- La$_3$AlTe$_6$ (lanthanum aluminum telluride) in Cmc2$_1$: r2SCAN+rVV10 and r2SCAN (remark: signs depend on the cell's orientation) piezoelectric strain tensor component d$_{15}$ 1.4 pC/N, piezoelectric strain tensor component d$_{24}$ -2.5 pC/N, piezoelectric strain tensor component d$_{31}$ -0.4 pC/N, piezoelectric strain tensor component d$_{32}$ -1.4 pC/N, piezoelectric strain tensor component d$_{33}$ 0.5 pC/N
- rhombohedral CrI$_3$, evaluated at temperature T = 300 K: r2SCAN+U+rVV10 third-order anharmonic force in classically sampled thermal configurations as a percent of the harmonic force 18, Γ$_{4ph}$ as a percentage of Γ$_{total}$ for heat-carrying phonons 8, percent of lattice heat conduction due to interband phonon tunneling 2